Calculated properties

Compound, System, Theory, Remark, Result
SiO2/Si(001) interface, "Si dangling bond (backed by three Si, a model of the Pb1 centre) near the interface, 0.6 Å into the Si from interface 2, total charge 0, reaction: Si-H + H2S → Si-SH + H2", RPBE, one path at one site in one model; the reactants have a lower arrangement; not checked against measurements, "activation barrier in the forward direction 1.23 eV; reaction energy, ΔE -0.51 eV"
regular near-interface Hf-O bond for (100)-oriented orthorhombic HfO2 on amorphous SiO2, "0.6 Å into the orthorhombic HfO2 from interface 1, total charge 0, reaction: Hf-O + H2 → Hf-H + H-O", RPBE, one path at one site in one model; not checked against measurements, "activation barrier in the forward direction 1.74 eV; energy of the transition state relative to the final state 0.80 eV; reaction energy, ΔE 0.94 eV"
"In DB (neighbors: 2 As, 1 O) near the HfO2/InAs(001) interface (In-terminated InAs)", "0.3 Å into the InAs from interface 1, the upper cation-terminated (001) face of InAs against HfO2, total charge 0, reaction: among the atoms of In• + HF, a step that breaks As-In and F-H and forms As-H", LC-ωPBE, "one path at one site in one model; a more direct path may be much lower; the start was held apart, and is no minimum; the path dips below its start; not checked against measurements", activation barrier in the forward direction 0.34 eV
Si dangling bond back-bonded to three O atoms near the interface of SiO2 on the polar (0001) and (000-1) faces of 4H-SiC, "4.6 Å into the amorphous SiO2 from interface 1, the Si face, (0001), of 4H-SiC against SiO2, total charge 0, reaction: Si-H + H2S → Si-SH + H2", r²SCAN+rVV10, one path at one site in one model; an end point may not be fully relaxed; not checked against measurements, activation barrier in the forward direction 1.99 eV
a Ga dangling bond (backed by three N) near the interface of SiO2 on the polar faces of Al0.25Ga0.75N, "0.6 Å into the Al0.25Ga0.75N from interface 1, the metal face, (0001), of Al0.25Ga0.75N against SiO2, total charge 0, reaction: Ga-H + H′2 → Ga-H′ + HH′", hybrid DFT (HSE06), "one path at one site in one model; more than one step, with one saddle converged; not checked against measurements", activation barrier in the forward direction 0.57 eV; energy of the transition state relative to the final state 0.57 eV
an O vacancy near the interface of HfO2/SiO2 on Si0.75Ge0.25(001) strained to Si, "1.2 Å into the amorphous SiO2 from interface 1, the upper (001) face of Si0.75Ge0.25 against SiO2, total charge 0, reaction: Si-Si + HF → Si-F + H-Si", hybrid DFT (HSE06), one path at one site in one model; may include a change elsewhere in the stack; not checked against measurements, "activation barrier in the forward direction 0.98 eV; energy of the transition state relative to the final state 3.37 eV; reaction energy, ΔE -2.40 eV"
"As dangling bond backed by one As atom, one Ga atom and one In atom near the Al2O3 interface with the As-terminated (001) face of In0.5Ga0.5As", "1.4 Å into the In0.5Ga0.5As from interface 2, the lower As-terminated (001) face of In0.5Ga0.5As against Al2O3, total charge 0, reaction: As-H → H in one of that atom's back bonds", DFT (r2SCAN), one path at one site in one model; the bonds that change differ from those named; the reactants have a lower arrangement; not checked against measurements, "activation barrier in the forward direction 0.55 eV; reaction energy, ΔE -0.80 eV"
•Si≡O3 defect near the interface of SiO2 on Si-strained Si0.75Ge0.25(110), "4.3 Å into the amorphous SiO2 from interface 2, total charge 0, reaction: Si• + HCl → Si-Cl + H", HISS, one path at one site in one model; an end point may not be fully relaxed; a higher saddle may be missing; not checked against measurements, activation barrier in the forward direction 0.93 eV; energy of the transition state relative to the final state 1.87 eV